Relaxed structures from a DFT study of a Si vacancy near the interface of HfSiO4 on Si(001)

They can include metastable forms and reference structures, such as a clean host or a free molecule. Learned potentials proposed many of the starting structures, and made any amorphous part.

A periodic cell (H4Hf19O88Si122, charge -4), relaxed in r2SCAN:
233
Lattice="10.8885 0 0 0 10.8885 0 -1.2979 0.0441 32.6726" pbc="T T T"
O 9.215 1.47 0.146
O 1.164 3.977 0.102
Si 0.213 5.263 0.519
Si 4.749 5.828 0.468
Si 5.595 10.28 0.509
Si 10.32 0.399 0.728
Si 8.074 2.532 0.672
Si 7.388 8.688 0.701
Si 2.232 2.931 0.819
Si 2.516 7.955 0.771
Si 6.444 1.281 1.811
Si 9.284 4.223 1.781
Si 6.38 6.906 1.841
Si 3.809 9.554 1.897
Si 9.159 9.624 1.934
Si 3.8 4.211 1.955
Si 0.989 1.461 2.112
Si 1.07 6.77 2.112
Si 7.854 5.538 3.128
Si 5.148 2.732 3.187
Si 2.432 0.044 3.267
Si 7.823 0.08 3.333
Si 5.078 8.187 3.337
Si 10.517 8.219 3.264
Si 10.524 2.898 3.357
Si 2.475 5.486 3.441
Si 6.527 4.132 4.547
Si 3.767 1.435 4.63
Si 9.158 6.863 4.622
Si 1.04 9.576 4.621
Si 9.171 1.478 4.688
Si 6.459 9.583 4.682
Si 1.04 4.165 4.752
Si 3.78 6.879 4.779
Si 5.096 0.089 6.016
Si 10.577 0.088 5.973
Si 2.41 2.754 6.033
Si 7.818 2.82 6.032
Si 5.18 5.473 5.993
Si 10.535 5.568 6.032
Si 7.843 8.213 6.013
Si 2.383 8.259 6.052
Si 9.218 9.603 7.34
Si 1.043 1.408 7.401
Si 6.436 1.453 7.396
Si 3.785 4.142 7.36
Si 9.211 4.164 7.39
Si 6.503 6.847 7.391
Si 1.011 6.925 7.415
Si 3.744 9.629 7.415
Si 7.842 0.069 8.684
Si -0.316 2.788 8.745
Si 2.421 5.529 8.688
Si 5.121 8.227 8.725
Si 2.393 0.086 8.809
Si 5.069 2.792 8.793
Si 7.868 5.511 8.763
Si -0.319 8.316 8.78
Si 9.184 1.395 10.078
Si 6.483 4.143 10.114
Si 1.097 4.17 10.076
Si 3.747 6.885 10.098
Si 9.229 6.904 10.099
Si 6.496 9.599 10.083
Si 3.679 1.478 10.225
Si 1.008 9.686 10.222
Si 5.141 0.083 11.445
Si 7.856 2.766 11.442
Si -0.286 5.517 11.401
Si 5.129 5.524 11.443
Si 2.399 8.243 11.483
Si 7.869 8.241 11.454
Si -0.314 0.26 11.601
Si 2.252 2.819 11.638
Si 9.489 3.909 12.685
Si 3.822 4.148 12.838
Si 6.539 6.831 12.799
Si 9.243 9.605 12.807
Si 3.744 9.668 12.803
Si 6.529 1.368 12.87
Si 1.086 6.816 12.851
Si 0.443 2.037 13.26
Si 2.256 0.255 13.984
Si 8.009 5.314 13.968
Si 5.173 8.286 14.136
Si 5.167 2.745 14.227
Si 2.481 5.46 14.241
Si -0.282 8.223 14.168
Si 7.932 0.019 14.263
Si 9.668 1.459 15.03
Si 1.073 3.8 15.163
Si 9.19 6.776 15.393
Si 1.237 9.592 15.417
Si 3.695 1.352 15.503
Si 6.724 4.012 15.496
Si 3.938 6.836 15.537
Si 6.581 9.477 15.681
Si -0.367 5.171 16.418
Si -0.041 0.219 16.619
Si 8.563 2.894 16.592
Si 5.738 5.805 16.647
Si 2.081 2.481 16.839
Si 7.402 7.494 16.813
Si 2.814 8.488 16.76
Si 4.95 10.769 16.797
O 9.46 4.158 17.177
O 0.966 1.308 17.487
O 0.472 5.979 17.594
O 3.886 9.624 17.567
H 9.989 10.413 17.61
O 8.412 1.943 17.916
H 5.365 5.47 18.048
O 5.402 0.814 18.098
O 2.134 8.142 18.244
O 2.441 3.037 18.345
O 7.67 7.508 18.465
Hf 0.626 7.059 19.162
O 3.178 0.622 19.597
Si 4.805 0.982 19.575
O 9.986 8.489 19.715
Hf 3.227 9.375 19.744
O -0.295 0.401 19.803
Hf 8.873 1.681 19.81
Hf 1.523 2.039 19.808
O 9.819 5.83 19.93
O -0.116 3.202 20.074
O 4.162 7.702 20.119
O 7.54 0.36 20.225
O 5.107 2.417 20.239
O 4.323 5.018 20.26
O 1.936 6.218 20.303
Hf 8.285 7.262 20.289
O 1.338 9.232 20.287
O 8.326 3.575 20.353
Si -0.177 9.787 20.445
O 5.227 10.51 20.433
Si 9.715 4.332 20.632
Si 3.5 6.34 20.732
O 2.682 3.098 21.031
Si 4.208 3.574 20.982
O 7.628 8.961 21.216
Si 6.654 10.34 21.365
O 7.067 6.189 21.62
O 1.379 0.913 21.86
O 9.354 1.618 22.048
O 3.203 9.745 22.044
O -0.598 9.839 22.01
O 9.946 4.685 22.216
O 3.592 6.54 22.32
O 9.307 7.322 22.315
O 4.87 3.854 22.488
O 6.928 0.546 22.584
O 5.77 9.214 22.562
Si 2.661 0.268 22.678
O 3.813 1.341 22.934
Si 8.035 1.648 23.046
Hf 7.357 7.977 23.136
Hf -0.184 0.357 23.231
Si 9.664 5.981 23.16
O 7.349 3.091 23.294
Hf 6.552 5.022 23.267
Hf 4.123 8.198 23.261
O 5.752 6.94 23.846
O 8.266 5.835 24.014
O 2.069 7.98 23.99
O 0.06 6.121 24.118
O 1.846 10.866 24.074
Hf 4.555 2.678 24.184
O 8.893 0.972 24.301
O 7.865 9.098 24.628
Si 1.329 6.801 24.837
O -0.245 10.005 24.918
O 5.693 1.314 24.99
O 3.977 9.174 25.133
O 5.632 4.365 25.161
O 2.433 5.66 25.206
O 2.998 3.112 25.331
Hf 1.729 9.418 25.689
Hf 8.861 10.311 25.755
O 0.92 7.663 26.146
Si 2.523 4.392 26.21
Si 5.905 1.088 26.554
Si 4.502 9.255 26.671
O 7.436 0.66 26.904
O -1.065 1.177 26.938
O 1.069 4.284 26.947
O 5.031 10.729 27.036
O 5.642 8.166 27.058
Hf 5.702 4.41 27.207
O 1.195 10.646 27.164
O 5.615 2.479 27.293
O 3.593 4.617 27.435
O 8.988 9.175 27.388
O 3.132 9.089 27.493
O 7.622 4.705 27.739
Si 0.204 0.774 27.806
O 1.124 2.014 28.394
Si 5.798 7.657 28.618
Hf 8.406 1.09 28.664
O 5.185 6.15 28.654
Hf 0.595 4.107 28.798
O 9.564 3.194 28.884
Si 8.494 8.884 28.893
Si 8.644 4.589 28.994
O 7.388 7.681 28.974
O 3.52 0.845 29.071
O -0.927 5.595 29.077
O -0.59 0.29 29.167
O 7.845 10.258 29.449
O 5.246 3.808 29.547
Si 2.292 1.697 29.59
O 4.911 8.586 29.576
Hf 3.678 5.054 29.738
O 1.617 5.719 29.65
Hf 3.351 9.791 29.73
O 7.163 2.07 29.763
O -1.078 8.505 29.826
O 2.402 3.311 29.893
O 1.624 8.8 29.968
O 7.716 4.538 30.331
Si 6.54 3.386 30.44
Hf 0.2 7.033 30.49
O 1.554 0.69 30.625
Hf 0.162 10.119 30.787
O 3.935 5.417 31.61
O 3.842 10.277 31.596
O -0.97 6.124 31.758
O 6.095 3.189 31.964
H 6.508 8.339 31.995
O 0.348 8.482 32.099
O -1.073 10.863 32.056
H 1.632 2.274 32.388
O 2.199 6.883 32.664

A periodic cell (H4Hf19O88Si122, charge -3, net moment 1 μB), relaxed in r2SCAN:
233
Lattice="10.8885 0 0 0 10.8885 0 -1.2979 0.0441 32.6726" pbc="T T T"
O 1.242 3.905 0.108
O 3.602 6.788 0.071
O 9.283 1.405 0.167
Si 0.285 5.189 0.512
Si 4.839 5.752 0.475
Si 5.654 10.219 0.489
Si 10.381 0.323 0.739
Si 8.14 2.474 0.675
Si 7.458 8.622 0.679
Si 2.314 2.854 0.809
Si 2.572 7.897 0.762
Si 6.515 1.212 1.807
Si 9.361 4.151 1.784
Si 6.473 6.839 1.84
Si 3.872 9.496 1.891
Si 9.221 9.545 1.933
Si 3.88 4.127 1.955
Si 1.078 1.374 2.101
Si 1.135 6.698 2.107
Si 7.923 5.46 3.136
Si 5.229 2.655 3.196
Si 10.614 2.811 3.337
Si 5.148 8.117 3.323
Si 10.587 8.143 3.269
Si 2.51 10.847 3.283
Si 7.889 10.891 3.325
Si 2.542 5.404 3.429
Si 3.857 1.348 4.634
Si 6.606 4.05 4.554
Si 9.23 6.783 4.623
Si 1.119 9.482 4.628
Si 9.263 1.391 4.659
Si 1.121 4.067 4.732
Si 6.531 9.502 4.664
Si 3.854 6.798 4.754
Si 2.488 2.671 6.023
Si 7.925 2.734 6.01
Si 5.25 5.398 5.98
Si 10.615 5.45 6.007
Si 2.456 8.148 6.05
Si 7.9 8.138 6
Si -0.234 10.887 5.962
Si 5.198 10.885 6.019
Si 3.865 4.058 7.343
Si 9.291 9.512 7.324
Si 1.118 1.322 7.388
Si 6.59 1.354 7.378
Si 9.293 4.071 7.397
Si 1.094 6.765 7.396
Si 6.567 6.767 7.383
Si 3.822 9.533 7.388
Si 5.219 2.72 8.704
Si 2.477 5.373 8.73
Si 5.188 8.145 8.719
Si -0.266 8.154 8.702
Si 7.985 10.878 8.729
Si -0.231 2.695 8.761
Si 7.933 5.426 8.752
Si 2.471 10.876 8.768
Si 3.867 1.395 10.073
Si 6.57 4.057 10.109
Si 3.808 6.779 10.074
Si 9.291 6.796 10.099
Si 1.071 9.489 10.086
Si 6.589 9.516 10.059
Si 9.36 1.304 10.171
Si 1.175 3.98 10.171
Si -0.208 5.429 11.43
Si 5.174 5.44 11.431
Si 2.455 8.158 11.434
Si 5.212 10.892 11.389
Si 7.915 2.661 11.467
Si 7.924 8.17 11.451
Si 2.504 2.554 11.604
Si -0.082 10.885 11.587
Si 9.363 3.998 12.741
Si 3.595 9.807 12.68
Si 3.852 4.088 12.833
Si 1.076 6.827 12.849
Si 6.473 6.862 12.777
Si 9.275 9.546 12.812
Si 6.494 1.349 12.871
Si 1.717 0.762 13.194
Si -0.007 2.513 13.944
Si 7.884 5.394 14.051
Si 5.029 8.394 14.083
Si 2.472 5.467 14.185
Si -0.28 8.232 14.23
Si 7.882 10.869 14.217
Si 5.131 2.728 14.281
Si 1.211 9.866 15.145
Si 3.457 1.361 15.297
Si 9.339 1.463 15.338
Si 1.042 4.033 15.399
Si 9.074 6.865 15.431
Si 3.795 6.951 15.498
Si 6.575 4.11 15.565
Si 6.445 9.561 15.646
Si -0.529 5.302 16.537
Si -0.067 0.23 16.64
Si 5.569 5.943 16.656
Si 2.632 8.678 16.655
Si 4.773 10.899 16.707
Si 8.326 3.01 16.773
Si 7.266 7.603 16.834
Si 2.06 2.499 16.866
O 9.358 4.212 17.262
O 0.926 1.342 17.481
O 3.768 9.722 17.494
O 0.316 6.145 17.656
H 10.138 10.299 17.673
O 5.237 0.908 18.033
O 8.148 2.104 18.106
H 5.203 5.597 18.053
O 1.954 8.338 18.154
O 2.415 3.053 18.371
O 7.577 7.585 18.474
Hf 0.544 7.221 19.208
Si 4.727 1.048 19.549
O 3.099 0.676 19.617
O 9.877 8.605 19.749
Hf 3.133 9.446 19.687
O -0.357 0.505 19.841
Hf 8.804 1.788 19.925
Hf 1.465 2.118 19.858
O 9.763 5.936 19.975
O 4.094 7.773 19.985
O -0.173 3.295 20.101
O 5.038 2.478 20.219
O 4.271 5.08 20.222
O 1.894 6.315 20.25
O 7.497 0.432 20.282
Hf 8.209 7.338 20.302
O 1.249 9.28 20.296
O 5.18 10.581 20.401
O 8.278 3.693 20.47
Si -0.255 9.885 20.474
Si 9.683 4.439 20.684
Si 3.464 6.424 20.656
Si 4.161 3.648 20.971
O 2.631 3.179 21.055
O 7.559 9.025 21.234
Si 6.582 10.404 21.38
O 7.005 6.27 21.632
O 1.336 0.984 21.883
O 3.142 9.791 22.025
O -0.654 9.928 22.043
O 9.291 1.703 22.121
O 3.575 6.648 22.239
O 9.96 4.782 22.259
O 9.246 7.4 22.35
O 4.836 3.925 22.469
O 6.87 0.578 22.627
O 5.697 9.276 22.564
Si 2.627 0.318 22.675
O 3.799 1.374 22.92
Si 7.963 1.681 23.113
Hf 7.293 8.041 23.146
Si 9.621 6.064 23.199
Hf -0.216 0.425 23.277
Hf 6.494 5.092 23.273
Hf 4.063 8.256 23.259
O 7.22 3.098 23.367
O 5.688 6.99 23.85
O 8.21 5.877 24.021
O 2.034 7.999 24.004
O 1.824 10.908 24.078
Hf 4.609 2.685 24.155
O -0.01 6.205 24.19
O 8.844 1 24.35
O 7.811 9.13 24.657
Si 1.303 6.829 24.875
O -0.261 10.04 24.936
O 5.679 1.295 25.014
O 5.617 4.417 25.169
O 2.398 5.669 25.21
O 3.94 9.206 25.16
O 3.047 3.136 25.301
Hf 1.721 9.449 25.692
Hf 8.839 10.319 25.776
Si 2.538 4.389 26.195
O 0.937 7.697 26.193
Si 5.899 1.09 26.578
Si 4.5 9.258 26.688
O 7.432 0.668 26.934
O 1.086 4.244 26.94
O -1.063 1.169 26.966
O 5.634 8.155 27.057
O 5.044 10.721 27.07
Hf 5.711 4.419 27.195
O 1.211 10.65 27.186
O 5.611 2.489 27.301
O 3.595 4.617 27.436
O 8.992 9.179 27.402
O 3.146 9.092 27.537
O 7.635 4.692 27.735
Si 0.207 0.763 27.828
O 1.129 1.997 28.421
Si 5.806 7.638 28.612
Hf 8.412 1.068 28.687
O 5.204 6.127 28.65
Hf 0.611 4.082 28.79
O 9.578 3.183 28.893
Si 8.495 8.87 28.902
Si 8.654 4.575 28.989
O 7.397 7.662 28.966
O 3.542 0.83 29.083
O -0.916 5.586 29.065
O -0.578 0.264 29.189
O 7.852 10.236 29.477
Si 2.311 1.677 29.601
O 5.256 3.784 29.578
O 4.927 8.554 29.588
Hf 3.698 5.027 29.73
O 1.628 5.698 29.653
Hf 3.367 9.764 29.708
O 7.179 2.055 29.782
O -1.073 8.475 29.829
O 2.416 3.293 29.902
O 1.638 8.763 29.954
O 7.731 4.53 30.331
Si 6.561 3.375 30.454
Hf 0.194 6.99 30.451
O 1.58 0.652 30.63
Hf 0.202 10.075 30.774
O 3.984 5.369 31.609
O 3.877 10.236 31.592
O -0.916 6.047 31.752
O 6.154 3.158 31.989
H 6.581 8.265 31.977
O 0.415 8.399 32.084
O -1.028 10.772 32.071
H 1.722 2.205 32.38

A periodic cell (H4Hf19O88Si122, charge -3, net moment 1 μB), relaxed in r2SCAN:
233
Lattice="10.8885 0 0 0 10.8885 0 -1.2979 0.0441 32.6726" pbc="T T T"
O 3.539 6.845 0.049
O 1.172 3.977 0.108
O 9.225 1.467 0.158
Si 0.219 5.263 0.51
Si 4.778 5.812 0.47
Si 5.596 10.279 0.492
Si 10.329 0.39 0.729
Si 8.082 2.532 0.668
Si 7.398 8.689 0.69
Si 2.241 2.927 0.815
Si 2.521 7.957 0.763
Si 6.449 1.282 1.804
Si 9.288 4.225 1.776
Si 6.4 6.91 1.844
Si 3.809 9.564 1.893
Si 9.162 9.623 1.934
Si 3.809 4.202 1.956
Si 0.997 1.458 2.109
Si 1.072 6.772 2.106
Si 7.854 5.533 3.133
Si 5.159 2.729 3.192
Si 2.434 0.041 3.273
Si 7.822 0.079 3.329
Si 10.53 2.899 3.349
Si 5.081 8.191 3.334
Si 10.523 8.221 3.266
Si 2.476 5.484 3.436
Si 3.771 1.434 4.626
Si 6.53 4.131 4.55
Si 9.159 6.865 4.616
Si 1.042 9.576 4.624
Si 9.172 1.481 4.675
Si 1.041 4.163 4.743
Si 6.46 9.585 4.675
Si 3.78 6.88 4.77
Si 5.101 0.084 6.013
Si 10.576 0.09 5.967
Si 2.408 2.758 6.026
Si 7.821 2.819 6.029
Si 5.181 5.474 5.989
Si 10.54 5.561 6.023
Si 7.838 8.217 6.006
Si 2.382 8.257 6.049
Si 9.213 9.608 7.333
Si 1.042 1.41 7.396
Si 6.439 1.452 7.393
Si 3.781 4.145 7.353
Si 9.212 4.163 7.386
Si 6.503 6.847 7.387
Si 1.009 6.921 7.408
Si 3.744 9.627 7.41
Si 7.844 0.072 8.685
Si -0.315 2.789 8.744
Si 2.412 5.524 8.687
Si 5.121 8.228 8.722
Si 2.39 0.084 8.802
Si 5.066 2.793 8.781
Si 7.865 5.51 8.758
Si -0.324 8.315 8.768
Si 9.186 1.4 10.081
Si 6.478 4.141 10.105
Si 1.091 4.168 10.081
Si 3.741 6.884 10.088
Si 9.227 6.905 10.091
Si 6.495 9.603 10.076
Si 3.677 1.48 10.212
Si 1.002 9.682 10.209
Si 5.14 0.09 11.44
Si 7.853 2.774 11.443
Si -0.294 5.518 11.404
Si 5.122 5.521 11.437
Si 7.866 8.243 11.45
Si 2.391 8.24 11.477
Si -0.312 0.249 11.6
Si 2.257 2.816 11.638
Si 9.465 3.929 12.694
Si 3.82 4.149 12.838
Si 1.082 6.815 12.85
Si 6.522 6.841 12.788
Si 9.239 9.603 12.806
Si 3.739 9.671 12.788
Si 6.527 1.373 12.867
Si 0.489 1.984 13.28
Si 2.264 0.248 14.004
Si 7.988 5.331 13.974
Si 5.163 8.292 14.143
Si 5.165 2.747 14.231
Si 2.478 5.459 14.244
Si -0.284 8.223 14.169
Si 7.931 0.022 14.261
Si 9.675 1.455 15.025
Si 1.074 3.797 15.165
Si 9.188 6.777 15.396
Si 1.236 9.582 15.422
Si 3.701 1.353 15.512
Si 6.72 4.014 15.501
Si 3.937 6.83 15.543
Si 6.583 9.481 15.682
Si -0.366 5.174 16.425
Si -0.043 0.212 16.623
Si 8.568 2.892 16.596
Si 5.737 5.805 16.66
Si 7.404 7.497 16.825
Si 2.818 8.482 16.776
Si 4.954 10.766 16.809
Si 2.08 2.479 16.85
O 9.459 4.16 17.176
O 0.963 1.305 17.478
O 0.471 5.989 17.592
O 3.89 9.621 17.566
H 9.99 10.404 17.614
O 8.42 1.934 17.91
O 5.402 0.816 18.102
H 5.364 5.479 18.063
O 2.127 8.148 18.249
O 2.437 3.034 18.352
O 7.668 7.512 18.47
Hf 0.621 7.061 19.174
O 3.176 0.622 19.596
Si 4.803 0.982 19.581
O 9.98 8.489 19.718
O -0.296 0.399 19.804
Hf 8.871 1.678 19.815
Hf 1.523 2.042 19.828
Hf 3.224 9.377 19.768
O 9.818 5.831 19.93
O -0.116 3.204 20.078
O 4.163 7.7 20.109
O 7.535 0.36 20.226
O 5.105 2.417 20.24
O 8.326 3.574 20.346
O 4.325 5.017 20.257
O 1.939 6.217 20.302
Hf 8.282 7.261 20.299
O 1.331 9.223 20.295
Si -0.182 9.786 20.45
O 5.223 10.509 20.437
Si 9.713 4.332 20.634
Si 3.504 6.34 20.729
O 2.683 3.102 21.039
Si 4.21 3.576 20.985
O 7.626 8.961 21.22
Si 6.651 10.339 21.371
O 7.064 6.189 21.622
O 1.38 0.913 21.856
O 9.351 1.619 22.044
O 3.201 9.743 22.041
O -0.602 9.841 22.014
O 9.938 4.684 22.218
O 3.596 6.545 22.316
O 9.306 7.322 22.314
O 4.871 3.856 22.49
O 6.926 0.548 22.587
O 5.767 9.214 22.567
Si 2.661 0.267 22.677
O 3.814 1.338 22.931
Si 8.033 1.65 23.046
Hf 7.357 7.977 23.142
Hf -0.185 0.361 23.233
Si 9.664 5.981 23.162
O 7.351 3.094 23.294
Hf 6.553 5.021 23.271
Hf 4.126 8.194 23.27
O 5.75 6.941 23.852
O 8.265 5.842 24.017
O 2.07 7.98 23.991
O 0.063 6.12 24.115
O 1.844 10.866 24.07
Hf 4.549 2.677 24.183
O 8.894 0.977 24.3
O 7.861 9.102 24.631
Si 1.329 6.801 24.838
O -0.245 10.009 24.921
O 5.688 1.316 24.993
O 3.97 9.178 25.14
O 5.629 4.365 25.16
O 2.435 5.662 25.21
O 2.995 3.112 25.333
Hf 1.723 9.42 25.685
Hf 8.858 10.316 25.753
O 0.919 7.665 26.147
Si 2.521 4.392 26.21
Si 5.903 1.092 26.556
Si 4.502 9.258 26.674
O 7.435 0.667 26.903
O -1.065 1.18 26.94
O 1.066 4.285 26.946
O 5.033 10.731 27.043
O 5.64 8.166 27.06
Hf 5.701 4.412 27.199
O 1.198 10.646 27.167
O 5.614 2.482 27.297
O 3.589 4.615 27.44
O 8.984 9.181 27.387
O 3.137 9.091 27.508
O 7.619 4.708 27.736
Si 0.205 0.774 27.804
O 1.122 2.015 28.397
Si 5.796 7.654 28.617
Hf 8.404 1.092 28.661
O 5.184 6.147 28.653
Hf 0.594 4.106 28.794
O 9.564 3.202 28.883
Si 8.484 8.89 28.889
Si 8.64 4.594 28.99
O 7.386 7.682 28.975
O 3.516 0.842 29.074
O -0.931 5.605 29.073
O -0.59 0.289 29.168
O 7.84 10.263 29.451
Si 2.291 1.699 29.591
O 5.242 3.805 29.555
O 4.909 8.577 29.583
Hf 3.679 5.052 29.731
O 1.612 5.724 29.654
Hf 3.348 9.783 29.708
O 7.168 2.074 29.767
O -1.087 8.508 29.823
O 2.399 3.314 29.894
O 1.613 8.799 29.954
O 7.715 4.545 30.329
Si 6.542 3.39 30.439
Hf 0.179 7.03 30.457
O 1.549 0.696 30.632
Hf 0.169 10.123 30.778
O 3.942 5.412 31.611
O 3.837 10.269 31.588
O -0.965 6.119 31.75
O 6.104 3.191 31.966
H 6.518 8.334 31.987
O 0.369 8.461 32.083
O -1.067 10.841 32.064
H 1.643 2.269 32.388

A periodic cell (H4Hf19O88Si122, charge -3, net moment 1 μB), relaxed in r2SCAN:
233
Lattice="10.8885 0 0 0 10.8885 0 -1.2979 0.0441 32.6726" pbc="T T T"
O 3.52 6.799 0.048
O 1.155 3.928 0.106
O 9.212 1.417 0.153
Si 0.208 5.219 0.508
Si 4.763 5.771 0.47
Si 5.586 10.233 0.492
Si 10.317 0.339 0.72
Si 8.072 2.485 0.665
Si 7.382 8.635 0.688
Si 2.224 2.877 0.812
Si 2.506 7.916 0.76
Si 6.44 1.231 1.803
Si 9.279 4.17 1.782
Si 6.386 6.857 1.846
Si 3.8 9.512 1.895
Si 9.151 9.567 1.925
Si 3.796 4.149 1.95
Si 0.986 1.4 2.104
Si 1.061 6.724 2.105
Si 7.837 5.477 3.135
Si 5.142 2.673 3.189
Si 7.812 0.019 3.323
Si 10.517 2.829 3.349
Si 5.066 8.132 3.336
Si 10.505 8.163 3.265
Si 2.421 10.871 3.273
Si 2.462 5.425 3.431
Si 3.759 1.373 4.626
Si 6.51 4.072 4.553
Si 9.142 6.807 4.618
Si 1.029 9.511 4.624
Si 9.161 1.41 4.678
Si 1.03 4.094 4.735
Si 6.452 9.523 4.673
Si 3.768 6.814 4.77
Si 5.091 0.02 6.009
Si 10.56 0.015 5.976
Si 2.397 2.692 6.026
Si 7.811 2.755 6.022
Si 5.161 5.41 6.002
Si 10.518 5.483 6.008
Si 2.365 8.181 6.049
Si 7.822 8.153 6.014
Si 1.026 1.345 7.392
Si 6.44 1.386 7.384
Si 3.763 4.071 7.367
Si 9.19 4.102 7.389
Si 0.99 6.82 7.391
Si 6.49 6.78 7.399
Si 9.204 9.527 7.352
Si 3.737 9.554 7.397
Si 7.841 0.017 8.694
Si -0.335 2.727 8.74
Si 2.377 5.438 8.707
Si 5.108 8.164 8.727
Si 5.078 2.727 8.774
Si 7.847 5.439 8.782
Si 10.532 8.167 8.759
Si 2.379 10.894 8.78
Si 9.172 1.369 10.096
Si 1.039 4.088 10.117
Si 6.475 4.063 10.135
Si 3.725 6.802 10.078
Si 1.004 9.525 10.127
Si 6.5 9.538 10.073
Si 3.711 1.385 10.168
Si 9.211 6.787 10.161
Si 5.163 0.033 11.441
Si 5.09 5.457 11.441
Si -0.365 0.015 11.463
Si 7.832 2.704 11.512
Si -0.333 5.386 11.526
Si 2.377 8.152 11.468
Si 7.855 8.199 11.475
Si 2.318 2.731 11.565
Si 3.783 9.561 12.747
Si 6.426 6.858 12.782
Si 6.528 1.286 12.916
Si 0.845 1.4 12.928
Si 9.248 3.959 12.917
Si 3.783 4.097 12.861
Si 1.032 6.794 12.87
Si 9.156 9.604 12.873
Si 2.399 0.037 14.04
Si 7.822 5.436 14.007
Si 5.171 2.725 14.226
Si 2.428 5.444 14.238
Si -0.321 8.238 14.182
Si 5.133 8.269 14.171
Si 8.017 0.141 14.392
Si 10.292 2.346 14.723
Si 9.09 6.856 15.39
Si 3.674 1.388 15.504
Si 1.026 4.005 15.451
Si 6.681 4.02 15.525
Si 1.154 9.59 15.499
Si 3.882 6.818 15.555
Si 6.559 9.533 15.639
Si 0.03 0.581 16.377
Si 8.678 3.048 16.543
Si -0.452 5.394 16.556
Si 5.692 5.817 16.697
Si 7.321 7.561 16.836
Si 2.788 8.493 16.818
Si 4.93 10.791 16.794
Si 2.133 2.568 16.918
H 9.785 0.033 17.158
O 9.355 4.384 17.288
O 1.018 1.414 17.545
O 0.356 6.318 17.634
O 3.885 9.64 17.561
O 8.537 2.025 17.815
O 5.385 0.849 18.082
H 5.311 5.526 18.104
O 2.2 8.149 18.329
O 2.577 3.068 18.411
O 7.614 7.557 18.478
Hf 0.621 7.192 19.305
O 3.175 0.633 19.606
Si 4.797 1.012 19.566
Hf 8.882 1.734 19.745
O 9.928 8.564 19.728
O -0.306 0.437 19.756
Hf 1.537 2.075 19.825
Hf 3.231 9.397 19.798
O 9.827 5.891 19.958
O -0.096 3.257 20.053
O 7.549 0.411 20.182
O 5.105 2.443 20.233
O 4.173 7.737 20.216
O 8.341 3.616 20.312
O 4.324 5.048 20.275
Hf 8.259 7.295 20.291
O 1.293 9.237 20.289
O 1.938 6.252 20.377
Si -0.213 9.851 20.445
O 5.236 10.54 20.419
Si 9.724 4.375 20.624
Si 3.505 6.356 20.79
Si 4.212 3.598 20.987
O 2.686 3.126 21.064
O 7.624 9.005 21.211
Si 6.668 10.39 21.34
O 7.051 6.231 21.623
O 1.38 0.941 21.83
O 9.366 1.667 22.016
O 3.187 9.771 22.027
O -0.62 9.9 22.01
O 9.933 4.711 22.215
O 9.302 7.358 22.313
O 3.616 6.521 22.381
O 4.884 3.869 22.49
O 6.939 0.598 22.552
O 5.766 9.256 22.566
Si 2.658 0.3 22.662
O 3.818 1.359 22.921
Si 8.048 1.7 23.015
Hf 7.355 8.023 23.138
Hf -0.185 0.414 23.226
Si 9.657 6.011 23.155
O 7.364 3.139 23.279
Hf 6.547 5.059 23.272
Hf 4.137 8.218 23.263
O 5.761 6.986 23.865
O 8.262 5.87 24.013
O 2.067 8.004 23.977
O 0.057 6.148 24.108
O 1.841 10.904 24.054
Hf 4.549 2.696 24.178
O 8.898 1.019 24.278
O 7.857 9.147 24.626
Si 1.326 6.826 24.828
O -0.245 10.05 24.907
O 5.689 1.331 24.983
O 3.964 9.196 25.132
O 5.627 4.386 25.158
O 2.421 5.684 25.219
O 2.991 3.134 25.322
Hf 1.72 9.446 25.664
Hf 8.86 10.356 25.742
O 0.913 7.697 26.133
Si 2.512 4.407 26.208
Si 5.899 1.105 26.546
Si 4.502 9.264 26.666
O 7.437 0.701 26.897
O -1.06 1.193 26.94
O 1.059 4.284 26.947
O 5.627 8.158 27.047
O 5.051 10.73 27.034
Hf 5.694 4.419 27.195
O 1.2 10.653 27.161
O 5.585 2.49 27.287
O 3.58 4.623 27.441
O 8.981 9.209 27.372
O 3.139 9.104 27.504
O 7.614 4.693 27.74
Si 0.205 0.774 27.804
O 1.123 2.011 28.4
Si 5.794 7.651 28.604
Hf 8.404 1.089 28.662
O 5.187 6.141 28.652
Hf 0.59 4.095 28.795
O 9.559 3.189 28.893
O 7.387 7.682 28.949
Si 8.484 8.892 28.871
Si 8.632 4.579 28.996
O 3.52 0.835 29.077
O -0.941 5.591 29.074
O -0.589 0.28 29.163
O 7.839 10.258 29.447
Si 2.292 1.69 29.592
O 5.233 3.797 29.56
O 4.911 8.573 29.574
Hf 3.674 5.043 29.728
O 1.603 5.712 29.656
Hf 3.344 9.771 29.7
O 7.157 2.064 29.759
O -1.089 8.494 29.805
O 2.397 3.305 29.899
O 1.611 8.783 29.95
O 7.706 4.53 30.335
Si 6.532 3.375 30.44
Hf 0.163 7.008 30.456
O 1.549 0.678 30.625
Hf 0.169 10.101 30.766
O 3.936 5.386 31.611
O 3.826 10.24 31.589
O -0.971 6.083 31.752
O 6.098 3.158 31.968
H 6.498 8.274 31.985
O 0.362 8.432 32.078
O -1.075 10.803 32.055
H 1.624 2.22 32.383
